Calculated properties

a-In–Ga–Zn–O with cation ratio In:Ga:Zn = 2:3:1, Ga atom (bonded to 5 O; 2.43 Å from the defect) at interstitial H (charge -1; as a hydroxyl; nearest metals Ga at 2.3 Å, Ga at 2.4 Å, In at 2.7 Å, In at 2.8 Å and In at 3.0 Å); LAK on r2SCAN geometries (remark: such values missed their lab check; a learned potential made the glass; metals trap two of the electrons, and in HSE06 such forms are almost never as stable as charge +1; includes a lasting rearrangement of the glass); C_Q(⁷¹Ga): -17.5 MHz
B at the fcc Cu Σ27(115)[1-10] symmetric tilt grain boundary, Γ = 1/1.00 atoms/nm²; r2SCAN (remark: this method missed its lab check); min E$_{seg}$ vs. interstitial solute in bulk Cu (E$_{seg}$ < 0: segregation favored): -1.01 eV